Crystal & System & Functional & Remark & ⁴⁷Ti quadrupolar coupling constant [MHz] \\
\hline
anatase (titanium dioxide) & Ni_Ti, charge +2, spin 1, about C2 symmetry, nucleus: Ti with 6 O at 1.81 to 2.16 Å, 2.16 Å from the atom with the most spin, mean of 2 alike & PBEsol on HSE06 geometries & not checked against measurements; a lower, rearranged state exists & 27.9 \\